Calculated properties

AlIn3Sb4 under −1.3% strain by golden rule on k·p from HSE with spin-orbit coupling, exact exchange interpolated by composition -> B_rad 1.72 10⁻¹⁰ cm³/s
GaInSb2 under −2% strain by VASP (mBJ) -> B_rad 0.672 10⁻¹⁰ cm³/s, log10 of the direct hole Auger coefficient Cp -25.94 cm⁶/s, height of the lowest X or L valley 0.247 eV
GaSb under +1.45% strain by golden rule on k·p from HSE with spin-orbit coupling, exact exchange interpolated by composition -> B_rad 2.34 10⁻¹⁰ cm³/s
InAs under −1% strain by VASP (mBJ) -> B_rad 0.287 10⁻¹⁰ cm³/s, log10 of the direct hole Auger coefficient Cp -27.54 cm⁶/s, height of the lowest X or L valley 0.992 eV